With r2SCAN, we obtain for SrLuCuSeS2 (space group Cmcm, orthorhombic) a conduction-band effective mass of 0.64 m_0.
With r2SCAN, we obtain for Nb6IrAl (space group Pm-3, cubic) a NN Nb–Nb separation of 2.54 angstrom, a shortest Nb–Ir bond length of 2.88 angstrom and a shortest Nb–Al bond length of 2.89 angstrom.